Computed values

formula  system  method  peak restoring force on the MoF group [eV/Å]  Δz of MoF at F_max [angstrom]  angle between the MoF velocity and the surface normal at the moment of escape [deg]  in-plane COM kinetic energy of the outgoing MoF as it escapes the surface [eV]  rotation-vibration kinetic energy of the MoF fragment as it breaks free of the surface [eV]  kinetic energy Ek of the slab as the MoF comes free of the surface [eV]
clean Mo(110) + 1.2 F/nm²  recoil ejection of MoF from the surface, kick along the outward normal to the group MoF as a whole with ligands that it shared with its neighbours, which has 10 Mo-Mo and 2 F-Mo bonds to the surface and whose Mo lies 1.48 Å below the highest atom, 0.84 nm² cell at 0 K, one trajectory after a recoil of 9.008 eV  r2SCAN molecular dynamics  3.48  0.72  14  0.03  0.37  0.28